r²SCAN+rVV10 predicts that a P dopant on a S site (PS) (site 2 of 2) in ZrPt2S2Te4 (space group P3m1, trigonal) (on 1 of 8 sublattice sites) has an average DOS within approximately ±0.4 eV of the Fermi level of 0.280 states/eV per atom. PBEsol predicts that a Co dopant on a Ta site (CoTa) in A15 Ta3Au (space group Pm-3n, cubic) (on 1 of 24 sublattice sites) has an average DOS within approximately ±0.4 eV of the Fermi level of 1.041 states/eV per atom. r2SCAN predicts that a Ba dopant on a La site (BaLa) in lanthanum orthoferrite (LaFeO3) (on 1 of 8 sublattice sites) has an average DOS within approximately ±0.4 eV of the Fermi level of 0.213 states/eV per atom, a spin polarization near the Fermi level of -11.01 %, a total spin moment per cell of 38.38 μ_B and a largest local magnetic moment (spin contribution) of 3.951 μ_B. mBEEF gives Ir3PtNi4Si8 (space group Pm, monoclinic) an average DOS within approximately ±0.4 eV of the Fermi level of 0.239 states/eV per atom. r2SCAN predicts that GaB2 (space group P6/mmm, hexagonal) has an average DOS within approximately ±0.4 eV of the Fermi level of 0.156 states/eV per atom. r²SCAN+SOC predicts that an As dopant on a Cu site (AsCu) in rhombohedral LaCuO3 (dopant: As, 12.5%) has an average DOS within approximately ±0.4 eV of the Fermi level of 0.260 states/eV per atom. MGGAC gives a neutral Sc-on-Ga antisite in Sc3Rh2PdGa3 (space group P31m) (27-atom cell) an average DOS within approximately ±0.4 eV of the Fermi level of 0.604 states/eV per atom. HSEsol predicts that Ti substituting for V in VRuRhZn (space group F-43m) (1 in 8) has an average DOS within approximately ±0.4 eV of the Fermi level of 0.120 states/eV per atom. r2SCAN gives an As dopant on a Sb site (AsSb) in In4N2PSb (space group Amm2, orthorhombic) (on 1 of 4 sublattice sites) an average DOS within approximately ±0.4 eV of the Fermi level of 0.133 states/eV per atom. r2SCAN gives Mn2Ni3Ge (space group R-3m, rhombohedral) an average DOS within approximately ±0.4 eV of the Fermi level of 0.517 states/eV per atom, a spin polarization near the Fermi level of -17.95 % and a largest local magnetic moment (spin contribution) of 4.027 μ_B. PBEsol predicts that a Ga dopant on a B site (GaB) in Mg2CrRh5B2 (space group P4/mbm, tetragonal) (on 1 of 8 sublattice sites) (remark: not the ground state) has an average DOS within approximately ±0.4 eV of the Fermi level of 0.530 states/eV per atom, a spin polarization near the Fermi level of 48.04 %, a total spin moment per cell of 7.097 μ_B and a largest local magnetic moment (spin contribution) of 1.974 μ_B. vdW-DF2 gives FePdNi2N (space group P4/mmm) an average DOS within approximately ±0.4 eV of the Fermi level of 1.047 states/eV per atom, a spin polarization near the Fermi level of -36.87 % and a largest local magnetic moment (spin contribution) of 2.578 μ_B. LDA gives a Mg dopant on a Mn site (MgMn) in MnPdCu4 (space group F-43m, cubic) (on 1 of 4 sublattice sites) an average DOS within approximately ±0.4 eV of the Fermi level of 0.473 states/eV per atom, a spin polarization near the Fermi level of -17.35 %, a total spin moment per cell of 12.36 μ_B and a largest local magnetic moment (spin contribution) of 3.735 μ_B. r²SCAN+rVV10 gives the neutral Ti vacancy (VTi) in dititanium nitride (Ti2N) (space group P-3m1, trigonal) (27-atom host supercell) an average DOS within approximately ±0.4 eV of the Fermi level of 0.724 states/eV per atom. HSE06 gives Se substituting for O (next to 2 Ru and 1 W) in RuWO5 (space group Amm2) (1 in 20) (remark: doubtful: the cell isn't fully relaxed) an average DOS within approximately ±0.4 eV of the Fermi level of 0.077 states/eV per atom. HISS gives Ba3Cu6Si2Ge (space group C2/m, monoclinic) an average DOS within approximately ±0.4 eV of the Fermi level of 0.286 states/eV per atom and an energy relative to the composition-weighted average of BaCu2Si and BaCu2Ge in their R-3m forms of 0.790 meV/atom. r2SCAN gives a Nb dopant on a Ta site (NbTa) in Ta2W3C5 (space group P-6m2, hexagonal) (dopant: Nb, 12.5%) an average DOS within approximately ±0.4 eV of the Fermi level of 0.402 states/eV per atom. r2SCAN predicts that a neutral Rh-on-Mo antisite (RhMo) (site 3 of 3) in Mo3Rh5 (space group Amm2, orthorhombic) (32-atom host supercell) has an average DOS within approximately ±0.4 eV of the Fermi level of 0.780 states/eV per atom. r2SCAN gives a Co dopant on an As site (CoAs) (5-fold site) in Y2Ni4GeAs3 (space group P-4m2, tetragonal) (dopant: Co, 8.33%) an average DOS within approximately ±0.4 eV of the Fermi level of 0.497 states/eV per atom, a spin polarization near the Fermi level of -7.90 %, a total spin moment per cell of 2.824 μ_B and a largest local magnetic moment (spin contribution) of 1.982 μ_B. SOGGA gives Sr3Ni4Sb4 (space group I-42m, tetragonal) an average DOS within approximately ±0.4 eV of the Fermi level of 0.667 states/eV per atom. HSE06 gives Ti2NiPd (space group Cmmm) an average DOS within approximately ±0.4 eV of the Fermi level of 0.917 states/eV per atom. HSE12s gives In substituting for Pd in LaPt4Pd (space group P-6m2) (1 in 6) an average DOS within approximately ±0.4 eV of the Fermi level of 0.518 states/eV per atom. r2SCAN gives a neutral Mo vacancy (site 1 of 6) in ZrTaMo14 (space group Cmmm) (32-atom cell) an average DOS within approximately ±0.4 eV of the Fermi level of 0.641 states/eV per atom. SOGGA predicts that NbTi5Si6 (space group Immm, orthorhombic) has an average DOS within approximately ±0.4 eV of the Fermi level of 0.608 states/eV per atom.